1. a free-standing (001) film of 6 cation layers cut from polar orthorhombic (Pca21) ZrO2, polar axis c, with 1 H2O taken up on each face and 1 × (H⁺ taken off on the positive face and H⁺ added on the negative face) per 27 Å² cell: LDA on r2SCAN+rVV10 geometries (remark: not checked against measurements) γ_surf (mean of both faces, relative to the crystal and free H2O at 0 K) 0.62 J/m^2, E − E_ref (ref.: bulk monoclinic P21/c with isolated H2O at 0 K) 211.0 meV per cation, relative energy of the parent bulk polymorph, referenced to bulk monoclinic P21/c 40.1 meV per cation
2. substrate-free HfO2 film 8 cation layers thick, cut parallel to the (011) plane of the monoclinic P21/c crystal, at +1.5% biaxial strain, bare: PBEsol on r2SCAN+rVV10 geometries (remark: not checked against measurements) γ_surf (mean of both faces, relative to the equally strained crystal) 1.57 J/m^2, energy relative to the unstrained bulk monoclinic (P21/c) phase 484.6 meV per cation, relative energy of the identically strained bulk counterpart (unstrained monoclinic P21/c bulk taken as zero) 13.4 meV per cation, size of the vacuum-level shift from one face to the other 0.00 eV